DFT results

Compound, Space group, Functional, Result
Al₅Bi₂In₃P₆, R3m, PET-MAD-S 1.6 (machine-learned potential), G_H 28.68 GPa; aggregate Young's modulus Y (VRH) 74.79 GPa; second-order elastic constant C11 103.1 GPa; second-order elastic constant C12 40.99 GPa; second-order elastic constant C13 40.97 GPa; second-order elastic constant C33 120.7 GPa
AlO₆PbSrTa, F-43m, vdW-DF2, bulk elastic modulus 161 GPa